Simulation summary

With rVV10, we obtain for a sheet of Ga2TeS in C2/m (2 layers) a mean electron effective mass of 0.16 electron masses.
Calculations on a 2D sheet of orthorhombic InSbSe3 in Cmc2_1 (2-layer) with r²SCAN+D3(BJ) yield a mean electron effective mass of 0.31 electron masses.
Calculations on a sheet of Hf2SSe3 in Pmn21 (3 layers) with r²SCAN+D3(BJ) yield a mean electron effective mass of 0.38 electron masses.
Calculations on monoclinic SbScSeTe2 in C2/m with rVV10 yield a mean electron effective mass of 0.63 electron masses.
With mTASK, we obtain for orthorhombic ordered In0.2Al0.8As0.2P0.8 in Imm2 a mean electron effective mass of 0.34 electron masses.
Calculations on tetragonal CaMoO4 in P4/nbm with HSE06 yield a mean electron effective mass of 1.49 electron masses.
With PBEsol, we obtain for triclinic AsCd3IMgSe2 in P1 a mean electron effective mass of 0.10 electron masses.
With HISS, we obtain for monoclinic S7SeSn3Zr in Pm a mean electron effective mass of 0.49 electron masses.